rutile MgF2 in P4_2/mnm, interstitial Li by DD-RSH-CAM → distance from the Li atom to its nearest neighbour, F (charge +1) 1.77 Å